DFT results

Calculations on the reaction TaH3(Cp)* → TaH3* + (Cp)* on N-terminated ε-TaN(10-11) with rev-vdW-DF2 (remark: a much lower path may exist; DFT didn't follow the whole path) yield a d(Ta–C) at the transition state for the bond being cleaved of 3.28 Å, an abs(ν_imag) at the TS, rigid slab of 42 cm⁻¹, a transition-state net Bader charge of the adsorbate of -0.41 e and an E_ZPE(TS) − E_ZPE(IS) of -0.13 eV. Calculations on the elementary step Ta(CH3)* → Ta* + CH3* on the Al-terminated Al3Ta(110) slab with rev-vdW-DF2 yield a d(Ta–C) at the transition state for the bond being cleaved of 3.64 Å, an abs(ν_imag) at the TS, rigid slab of 95 cm⁻¹, a transition-state net Bader charge of the adsorbate of -1.32 e and an E_ZPE(TS) − E_ZPE(IS) of 0.00 eV.